DFT results

According to r2SCAN+rVV10, Zn₂TeO₃Cl₂ (No. 56) has a mean atoms-in-molecules (AIM) basin volume for Zn of 10.8 Å^3, a mean atoms-in-molecules (AIM) basin volume for Te of 20.0 Å^3, a mean atoms-in-molecules (AIM) basin volume for Cl of 32.3 Å^3 and a mean atoms-in-molecules (AIM) basin volume for O of 14.0 Å^3. At the DFT-r2SCAN level, AlPt₂Sr (No. 62) shows a mean atoms-in-molecules (AIM) basin volume for Sr of 18.0 Å^3, a mean atoms-in-molecules (AIM) basin volume for Pt of 30.1 Å^3 and a mean atoms-in-molecules (AIM) basin volume for Al of 6.6 Å^3. At the DFT-r2SCAN level, PtK₂H₄ (No. 136) shows a mean atoms-in-molecules (AIM) basin volume for K of 22.4 Å^3, a mean atoms-in-molecules (AIM) basin volume for Pt of 31.3 Å^3 and a mean atoms-in-molecules (AIM) basin volume for H of 11.2 Å^3. According to DFT-r2SCAN, TiPN3 (C2/c) has a mean atoms-in-molecules (AIM) basin volume for Ti of 7.3 Å^3, a mean atoms-in-molecules (AIM) basin volume for P of 3.5 Å^3 and a mean atoms-in-molecules (AIM) basin volume for N of 12.8 Å^3. At the DFT-r2SCAN level, GaIrFe (No. 189) shows a mean atoms-in-molecules (AIM) basin volume for Fe of 10.8 Å^3, a mean atoms-in-molecules (AIM) basin volume for Ir of 19.3 Å^3 and a mean atoms-in-molecules (AIM) basin volume for Ga of 11.9 Å^3. At the DFT-r2SCAN level, Cu₂CaO₃ (No. 59) shows a mean atoms-in-molecules (AIM) basin volume for Ca of 11.5 Å^3, a mean atoms-in-molecules (AIM) basin volume for Cu of 11.5 Å^3 and a mean atoms-in-molecules (AIM) basin volume for O of 12.8 Å^3. At the r2SCAN+U level, PuNiNa₂O₆ (No. 14) shows a mean atoms-in-molecules (AIM) basin volume for Na of 7.9 Å^3, a mean atoms-in-molecules (AIM) basin volume for Ni of 7.6 Å^3, a mean atoms-in-molecules (AIM) basin volume for Pu of 12.9 Å^3 and a mean atoms-in-molecules (AIM) basin volume for O of 13.0 Å^3. According to DFT-r2SCAN, WAgCa₂O₆ (No. 14) has a mean atoms-in-molecules (AIM) basin volume for Ag of 14.9 Å^3, a mean atoms-in-molecules (AIM) basin volume for Ca of 11.6 Å^3, a mean atoms-in-molecules (AIM) basin volume for W of 8.6 Å^3 and a mean atoms-in-molecules (AIM) basin volume for O of 13.1 Å^3. According to DFT-r2SCAN, GaPd₄Sc₃ (No. 123) has a mean atoms-in-molecules (AIM) basin volume for Sc of 10.5 Å^3, a mean atoms-in-molecules (AIM) basin volume for Pd of 22.2 Å^3 and a mean atoms-in-molecules (AIM) basin volume for Ga of 15.3 Å^3. According to DFT-r2SCAN, Ga₂InAg₂ (No. 12) has a mean atoms-in-molecules (AIM) basin volume for Ag of 20.6 Å^3, a mean atoms-in-molecules (AIM) basin volume for In of 23.9 Å^3 and a mean atoms-in-molecules (AIM) basin volume for Ga of 18.5 Å^3. According to DFT-r2SCAN, InZnSc₂ (No. 225) has a mean atoms-in-molecules (AIM) basin volume for Sc of 12.9 Å^3, a mean atoms-in-molecules (AIM) basin volume for Zn of 24.3 Å^3 and a mean atoms-in-molecules (AIM) basin volume for In of 31.8 Å^3. At the DFT-r2SCAN level, Zn₈PtRh₂ (No. 71) shows a mean atoms-in-molecules (AIM) basin volume for Rh of 18.0 Å^3, a mean atoms-in-molecules (AIM) basin volume for Pt of 20.5 Å^3 and a mean atoms-in-molecules (AIM) basin volume for Zn of 12.4 Å^3. According to DFT-r2SCAN, IrSbAs (No. 14) has a mean atoms-in-molecules (AIM) basin volume for Ir of 20.1 Å^3, a mean atoms-in-molecules (AIM) basin volume for Sb of 20.9 Å^3 and a mean atoms-in-molecules (AIM) basin volume for As of 19.0 Å^3. According to DFT-r2SCAN, Ca2PtAlO6 (P21/c) has a mean atoms-in-molecules (AIM) basin volume for Ca of 10.9 Å^3, a mean atoms-in-molecules (AIM) basin volume for Pt of 11.5 Å^3, a mean atoms-in-molecules (AIM) basin volume for Al of 3.2 Å^3 and a mean atoms-in-molecules (AIM) basin volume for O of 11.9 Å^3. At the r2SCAN+rVV10 level, CaHCl₂ (No. 12) shows a mean atoms-in-molecules (AIM) basin volume for Ca of 13.2 Å^3, a mean atoms-in-molecules (AIM) basin volume for H of 7.3 Å^3 and a mean atoms-in-molecules (AIM) basin volume for Cl of 34.5 Å^3. According to DFT-r2SCAN, Si (Ia-3) has a mean atoms-in-molecules (AIM) basin volume for Si of 18.4 Å^3. At the r2SCAN+rVV10 level, Cd₂SrK₃Cl₉ (No. 164) shows a mean atoms-in-molecules (AIM) basin volume for K of 24.2 Å^3, a mean atoms-in-molecules (AIM) basin volume for Sr of 18.1 Å^3, a mean atoms-in-molecules (AIM) basin volume for Cd of 15.2 Å^3 and a mean atoms-in-molecules (AIM) basin volume for Cl of 34.5 Å^3. According to DFT-r2SCAN, W₂ErKO₈ (No. 15) has a mean atoms-in-molecules (AIM) basin volume for K of 18.1 Å^3, a mean atoms-in-molecules (AIM) basin volume for Er of 12.4 Å^3, a mean atoms-in-molecules (AIM) basin volume for W of 9.1 Å^3 and a mean atoms-in-molecules (AIM) basin volume for O of 13.3 Å^3. At the DFT-r2SCAN level, AlZn₃Ag₃ (No. 176) shows a mean atoms-in-molecules (AIM) basin volume for Ag of 18.4 Å^3, a mean atoms-in-molecules (AIM) basin volume for Zn of 13.9 Å^3 and a mean atoms-in-molecules (AIM) basin volume for Al of 11.5 Å^3. At the DFT-r2SCAN level, Ga₂Os (No. 70) shows a mean atoms-in-molecules (AIM) basin volume for Os of 19.0 Å^3 and a mean atoms-in-molecules (AIM) basin volume for Ga of 11.7 Å^3. At the r2SCAN+U level, Ca₂CoB₂O₆ (No. 12) shows a mean atoms-in-molecules (AIM) basin volume for Ca of 11.4 Å^3, a mean atoms-in-molecules (AIM) basin volume for Co of 9.0 Å^3, a mean atoms-in-molecules (AIM) basin volume for B of 1.5 Å^3 and a mean atoms-in-molecules (AIM) basin volume for O of 13.3 Å^3. According to DFT-r2SCAN, Ir₂MgO₆ (No. 136) has a mean atoms-in-molecules (AIM) basin volume for Mg of 4.4 Å^3, a mean atoms-in-molecules (AIM) basin volume for Ir of 11.4 Å^3 and a mean atoms-in-molecules (AIM) basin volume for O of 11.3 Å^3. According to DFT-r2SCAN, InZnCu₂ (No. 123) has a mean atoms-in-molecules (AIM) basin volume for Cu of 13.6 Å^3, a mean atoms-in-molecules (AIM) basin volume for Zn of 12.5 Å^3 and a mean atoms-in-molecules (AIM) basin volume for In of 18.3 Å^3. According to r2SCAN+U, Mn₂Tl₂O₇ (No. 227) has a mean atoms-in-molecules (AIM) basin volume for Tl of 14.7 Å^3, a mean atoms-in-molecules (AIM) basin volume for Mn of 6.8 Å^3 and a mean atoms-in-molecules (AIM) basin volume for O of 11.3 Å^3.